DFT results

| compound | space group | system | functional | remark | result |
|---|---|---|---|---|---|
| CoV | P63/mmc | (10-10) surface, 12.2 Å film | r²SCAN | doubtful | magnetic moment 0.61 μB/atom |
| Sc2MnS4 | Fd-3m | neutral S vacancy, 28-atom cell | PBEsol | not the ground state; doubtful: the cell isn't fully relaxed | net spin moment of the cell 18.11 μB; largest spin moment on one atom 4.049 μB |
| monoclinic Al2B5N7 | Cm, No. 8 | neutral point defect V_{N} (site 1 of 4), supercell of 70 atoms | r²SCAN | - | net spin moment of the cell 1 μB; largest spin moment on one atom 0.125 μB |
| K2B2ZrO6 | R-3m | Sr substituting for K, 1 in 8 | r²SCAN | - | net spin moment of the cell 0.938 μB; largest spin moment on one atom 0.334 μB |
| orthorhombic HfPdSi | Pnma, No. 62 | point defect Bi_{Si}, 1 in every 8 substituted | r²SCAN+D3(BJ)-ATM+SOC | - | substitution energy 2.65 eV |
| monoclinic Sc2GaAlN4 | C2/m, No. 12 | neutral point defect V_{Ga}, 32 atoms per supercell, pure elements as reference | MACE-MPA-0+D3(BJ) (machine-learned potential) | - | formation energy 3.38 eV |
| FeSbSe | P21/c | - | optPBE-vdW | - | calculated widest gap near the Fermi level 0.591 eV; calculated gap between filled and empty levels 0.591 eV |
| hexagonal Rh3Sn | P6_3/mmc, No. 194 | (10-10) face, 9.6 Å slab | PBEsol | - | work function 4.71 eV |
| Ti3IrRh2 | P4/mmm | Mg substituting for Ti (next to 4 Ir, 4 Rh and 4 Ti), 1 in 12 | r²SCAN | - | density of states within about 0.4 eV of the Fermi level 0.878 states/eV per atom |
| monoclinic TiNbAl6 | C2/m, No. 12 | neutral point defect V_{Al} (next to 8 Al, 2 Nb and 2 Ti), 24 atoms per supercell, pure elements as reference | revTPSS | doubtful: it includes the strain energy of another functional's geometry | formation energy 2.70 eV |
| monoclinic WMo3P6Sb2 | Cm, No. 8 | - | PET-OMAD-S (machine-learned potential) | - | volume 16.0 Å³/atom |
| RuPd7 | Fm-3m | Mo substituting for Ru, 1 in 4 | MACE-MPA-0 (machine-learned potential) | - | substitution energy -0.82 eV |
| cubic Ti3Zn3N | Fd-3m, No. 227 | vanadium-for-Ti substitution, 1 in every 12 substituted | PBEsol | - | density of states within about 0.4 eV of the Fermi level 0.691 states/eV per atom |
| cubic TaMn4Zn | F-43m, No. 216 | - | PBEsol | doubtful | largest spin moment on one atom 0.310 μB |
| orthorhombic LaCuS2 | Pnma, No. 62 | - | HSE06 | - | calculated smallest direct gap 2.799 eV |
| tetragonal Ga2Sn2Bi | P4/mbm, No. 127 | - | LDA | - | density of states within about 0.2 eV of the Fermi level 0.489 states/eV per atom |
| La2Pd2In | P4/mbm | (100) surface, 7.8 Å film | HSE06 | doubtful | density of states within about 0.2 eV of the Fermi level 0.505 states/eV per atom |
| trigonal LaRuSbO6 | P312, No. 149 | - | r²SCAN | - | volume 13.9 Å³/atom |
| BaSr | - | (001)-oriented film, approximately 10 Å thick, with La on the outermost Sr sites | HSE06 | - | work function 2.25 eV |
| tetragonal Mg3PtAu2 | P4/mmm, No. 123 | (110) face, 11.2 Å slab | TASK | doubtful | density of states within about 0.2 eV of the Fermi level 0.285 states/eV per atom |
| rhombohedral Au2Sn3 | R-3c, No. 167 | (10-11) face, 11.7 Å slab | HSE06 | doubtful: it includes the strain energy of another functional's geometry | surface energy 0.44 J/m2 |
| monoclinic Ge2CSn3Si2 | Cm, No. 8 | - | TPSSh | doubtful: it includes the strain energy of another functional's geometry | energy of mixing from Ge3Sn3Si2 and C3Sn3Si2 in the Cm structure 54.74 meV/atom |
| trigonal InAlB4N6 | P3m1, No. 156 | - | HISS | - | calculated widest gap near the Fermi level 1.980 eV; calculated gap between filled and empty levels 1.980 eV |
| BaH2O7Br2 | C2/c | S substituting for O (site 4 of 4), 1 in 14 | MACE-MPA-0 (machine-learned potential) | - | substitution energy 2.33 eV |